First-principles data

We ran transition-state theory on rev-vdW-DF2//r²SCAN+rVV10 on the reaction N-H* + SiH3Me → N-SiH2Me* + H2 (first ligand exchange) on β-Si3N4(0001) with 6.0 NH2 and 6.0 NH per nm² (1.50 nm² cell) (remark: r2SCAN+rVV10 missed its lab check on barriers) and found that its log_10 k(300 °C) for barrier crossing by the adsorbed reactant (k in s⁻¹) is -0.4 and its log_10 k(400 °C) for barrier crossing by the adsorbed reactant (k in s⁻¹) is 1.3.
We ran transition-state theory on rev-vdW-DF2//r²SCAN+rVV10 on the reaction O-WCl4* + BEt3 → O-WEtCl3* + BEt2Cl (ligand swap with a co-reactant; following O-H* + WCl5 → O-WCl4* + HCl; the grafted W is bonded to one O and one OH of the surface) on alpha-cristobalite SiO₂ (101) surface, single silanol coverage 4.9 /nm² (1.63 nm² cell) (remark: not checked against measurements; the reference surface relaxed to a lower form) and found that its base-10 logarithm of the rate constant (s⁻¹) at 100 °C, with the adsorbed state as the initial state is -0.4, its base-10 logarithm of the rate constant (s⁻¹) at 200 °C, with the adsorbed state as the initial state is 2.2, its base-10 logarithm of the rate constant (s⁻¹) at 300 °C, with the adsorbed state as the initial state is 4.0 and its base-10 logarithm of the rate constant (s⁻¹) at 400 °C, with the adsorbed state as the initial state is 5.2.
When the etch step (*Ge)GeH3 + HF(g) + H2O(g) → *GeH + GeH3F(g) + H2O(g) (HF breaking the last Ge-Ge back bond, with H2O as the proton's relay) on H/Ge(111) at a coverage of one H on every top-layer Ge atom (1.25 nm² cell) is calculated with transition-state theory on r²SCAN+rVV10 (remark: this method missed its lab check on barriers), the log10 of the forward rate constant (s⁻¹) at 25 °C, starting from the adsorbed reactant is -15.8, the log10 of the forward rate constant (s⁻¹) at 250 °C, starting from the adsorbed reactant is -4.8 and the log10 of the forward rate constant (s⁻¹) at 600 °C, starting from the adsorbed reactant is 1.0.